DFT results

DFT-r2SCAN gives CaY2ZrO6 (space group P21, monoclinic) a magnetic moment of 0.0 μB/atom.
DFT-r2SCAN predicts that Ta3Rh2IrSn3 (space group Imm2, orthorhombic) has a magnetic moment of 0.0 μB/atom.
DFT-r2SCAN gives SrAlSbTe4 (space group P21/m, monoclinic) a magnetic moment of 0.0 μB/atom.
DFT-PBE gives Sc3Ti2Sn3 (space group P63/mcm, hexagonal) a magnetic moment of 0.0 μB/atom.